Calculated properties

[DFT-PBEsol] perovskite BaTiO3 with 1 Ba replaced by La and 1 Ti by Sc in a supercell of 8 formula units, one quasi-random cell, stress-free (remark: not checked against measurements): energy relative to 0.875 perovskite BaTiO3 + 0.125 perovskite LaScO3 = -0.6 meV per formula unit